According to LAK on r²SCAN geometries, an O atom (bonded to 3 In and 1 Zn; 2.61 Å from the defect) at an O vacancy holding one H (charge +1; as H on metal; the missing O was bonded to 1 In, 2 Ga and 1 Zn; nearest metals Ga at 1.9 Å, Ga at 2.2 Å, In at 2.3 Å, Zn at 2.5 Å and Ga at 3.0 Å) in a-InGaZnO₄ at a low density of 4.75 g/cm³ (remark: such values missed their lab check; a learned potential made the glass; the sign means little, as η is near 1) has an electric quadrupole coupling constant C_Q of the O-17 nucleus of -1.74 MHz.